Pb2GeSi7 (space group R3m) (on the lattice of Sn2GeSi7) was studied in SOGGA, where its calculated energy gap equals 0.00 eV.

AlHf2Ti (space group P4/mmm) was studied in hybrid DFT (HSE06), where its density of states N(E) averaged over approximately E$_F$ ± 0.2 eV equals 0.766 states/eV per atom and its ⟨v$_F$⟩ equals 4.074 10⁵ m/s.